Computed values

* tantalum disulphide, nanosheet: PBEsol DOS within ~0.2 eV of E_F 0.492 states/eV per atom
* ε-Fe2N-type tungsten hemicarbide, +1.2% isotropic strain within the (10-10) plane: r2SCAN DOS within ~0.2 eV of E_F 0.561 states/eV per atom, strain energy per atom 6.791 meV per atom, direction-averaged in-plane stress σ_ip (positive for tension) 7.235 GPa
* Cu3Au-type Ni3Pt, at 4 GPa: TPSS DOS within ~0.2 eV of E_F 1.467 states/eV per atom, average electron speed at the Fermi level 2.680 10⁵ m/s, degree of spin polarisation around E_F -64.86 %, maximum site-projected spin moment 0.718 μB
* monoclinic NiPt2IrSi4 [No. 6], +1.5% isotropic strain within the (100) plane: PBEsol DOS within ~0.2 eV of E_F 0.265 states/eV per atom, strain energy per atom 6.867 meV per atom, direction-averaged in-plane stress σ_ip (positive for tension) 5.127 GPa
* cubic Si3Sn [No. 225]: PBE DOS within ~0.2 eV of E_F 0.616 states/eV per atom, average electron speed at the Fermi level 11.32 10⁵ m/s
* trigonal AuInSb2 [No. 156]: r2SCAN DOS within ~0.2 eV of E_F 0.524 states/eV per atom, average electron speed at the Fermi level 6.536 10⁵ m/s
* hexagonal SnCdHf4C2 [No. 187]: TPSS DOS within ~0.2 eV of E_F 0.333 states/eV per atom
* orthorhombic SnGe [No. 44], +1.2% [010] uniaxial strain: r2SCAN DOS within ~0.2 eV of E_F 0.058 states/eV per atom, strain energy per atom 1.015 meV per atom, uniaxial stress (+ tensile, − compressive) 1.020 GPa